Simulation summary

Crystal & Symmetry & Case & Method & Remark & Shortest B-N bond length at the B core [angstrom] & Largest B–N bond distance at the B core [angstrom] & Minimum B-B bond length at the B core [angstrom] & Largest B–B bond distance at the B core [angstrom] \\
\hline
BN & F$\bar{4}$3m, No. 216 & vacancy Frank partial, b = 1/3⟨111⟩, ξ = ⟨110⟩, SF plane (111), best core geometry from the search, dipole configuration under periodic boundary conditions, core spacing 12 Å & DFT-r2SCAN & not checked against measurements; the cell has little or no gap, so it may not be converged & 1.45 & 1.74 & 1.75 & 1.79 \\